First-principles data

| formula | theory | impurity binding energy [meV] | square root of the mean-square radius [nm] | freeze-out temperature Tf [K] |
|---|---|---|---|---|
| B-doped Si with a dopant concentration of 4×10¹⁴/cm³ and +0.45% strain | VASP (r2SCAN) | 34.1 | 3.07 | 60.3 |